compound  symmetry  method  electron-phonon coupling constant λ  electrons' mean free path at 300 K [nm]
TiHfSi2  Pmc21  PBEsol  0.131  15.50
Ca2AgAu  Amm2  r²SCAN  0.310  11.32